Simulation summary

At the r²SCAN+SOC level, η-AuSn4 (Ccce) (+1.6% uniaxial strain along [001]) shows a density of states within about 0.2 eV of the Fermi level of 0.418 states/eV per atom, an energy relative to the unstrained cell of 1.490 meV/atom and a uniaxial stress, positive in tension of 1.160 GPa.

According to DFT-LDA, PdIrV (P6_3/mmc) has a density of states within about 0.2 eV of the Fermi level of 1.212 states/eV per atom.

According to GGA-PBEsol, ZrCu2Zn (Fm-3m) has a density of states within about 0.2 eV of the Fermi level of 0.337 states/eV per atom and a mean Fermi velocity of 5.583 10⁵ m/s.

According to HSE06 hybrid DFT, Al2Ni5La (I4/mmm) has a density of states within about 0.2 eV of the Fermi level of 0.339 states/eV per atom.

At the DFT-LDA level, AlSb (P6_3/mmc) shows a density of states within about 0.2 eV of the Fermi level of 0.380 states/eV per atom and a mean Fermi velocity of 7.715 10⁵ m/s.

According to HSE06 hybrid DFT, InLaS2 (Pmma) has a density of states within about 0.2 eV of the Fermi level of 0.221 states/eV per atom.

At the r2SCAN meta-GGA level, Zn4CdO2Te3 (R3m) shows a density of states within about 0.2 eV of the Fermi level of 0.098 states/eV per atom.

At the LAK level, Ta2C (P-31m) shows a density of states within about 0.2 eV of the Fermi level of 0.300 states/eV per atom.

According to HISS, Al4MoTi3 (C2/m) has a density of states within about 0.2 eV of the Fermi level of 0.432 states/eV per atom.

According to rSCAN, Au2VNb (P4/mmm) (+1.5% biaxial strain in the (110) plane) has a density of states within about 0.2 eV of the Fermi level of 1.073 states/eV per atom and a mean Fermi velocity of 3.443 10⁵ m/s.

According to GGA-PBEsol, NiRh2Zn3 (P4/mmm) has a density of states within about 0.2 eV of the Fermi level of 0.496 states/eV per atom, a shear modulus (Hill average) of 78.68 GPa, a Young's modulus (Hill average) of 207.4 GPa, an elastic constant C11 of 244.3 GPa, an elastic constant C12 of 163.4 GPa and an elastic constant C13 of 159.5 GPa.

At the vdW-DF level, Ta2AlC (R-3m) shows a density of states within about 0.2 eV of the Fermi level of 0.673 states/eV per atom and a mean Fermi velocity of 3.999 10⁵ m/s.

According to rMS-RPBEl, Heusler Co2MnGa (Fm-3m) has a density of states within about 0.2 eV of the Fermi level of 0.577 states/eV per atom, a mean Fermi velocity of 2.265 10⁵ m/s, a spin polarisation near the Fermi level of 59.05 % and a largest spin moment on one atom of 2.821 μB. Measurements on it find an ordered moment of 3 μB (L21, for Mn).

At the rSCAN level, Sc2TiB6 (P6/mmm) shows a density of states within about 0.2 eV of the Fermi level of 0.260 states/eV per atom.

According to r2SCAN meta-GGA, BaSb2O6 (P4/mmm) (-1% biaxial strain in the (001) plane) has a density of states within about 0.2 eV of the Fermi level of 0.164 states/eV per atom, an energy relative to the unstrained cell of 3.132 meV/atom and a mean in-plane stress, positive in tension of -3.655 GPa.

According to r2SCAN meta-GGA, TiSc2SiC (P4/mmm) (on the lattice of Sc2TiGaC) has a density of states within about 0.2 eV of the Fermi level of 0.655 states/eV per atom.